First-principles data

Mg2In2Se5 (P-3m1)
functional: r2SCAN+rVV10
volume per atom: 25.6 Å^3/atom

rhombohedral AlIrSr2 (R3m, No. 160)
functional: optB86b-vdW
volume per atom: 32.0 Å^3/atom

monoclinic Ni3O11P3 (P2_1/c, No. 14)
functional: r2SCAN
magnetization M: 0.00 Bohr magnetons per atom

tetragonal HgRb2Se4Sn (I-42m, No. 121)
functional: strained cells' stresses (r2SCAN+rVV10)
longitudinal elastic constant cl (input to AMSET): 43 GPa